When the (114) face of Cu2MgGeTe4 (I-4) is calculated with r²SCAN (remark: may be polar), the E_surf is 0.43 J/m^2. We ran Meep, on r2SCAN on PrMgGa (P-62m) and found that its wire-grid polarizer extinction ratio at 248 nm is 22.7 dB and its wire-grid transmittance T at λ = 248 nm is 47 %. We ran r2SCAN+rVV10 on LaGaGeH (P3m1) and found that its theoretical density is 6.56 g cm⁻³, its ΔE vs. competing phases is 58 meV atom⁻¹, its cohesion energy is 4.06 eV per atom and its density of states at the Fermi level is 0.41 per eV per atom. We ran isotropic Eliashberg theory in r2SCAN on Sc3SiSe2 (Immm) (spin-orbit: if heavy) and found that its isotropic Migdal–Eliashberg critical temperature is 0.0 K.